DFT results

DFT (r2SCAN) predicts that rhombohedral Cd₉In₁₄GeS₃₂ (space group R3m, rhombohedral) has an average volume per atom of 23.1 A^3/atom.

DFT (r2SCAN) gives ZnSnP2 (space group C2) a magnetization M of 0.00 μB/atom.

DFT (r2SCAN) gives a (102)-oriented surface of orthorhombic ordered Mg₀.₅Cd₀.₅As₂ (space group F222, orthorhombic) (remark: may be polar) an E_surf of 0.64 J m-2.

DFT (r2SCAN) gives the (10-10) surface of AcCo2Al9 (space group P6/mmm) (no spin) an E_surf of 1.37 J m-2.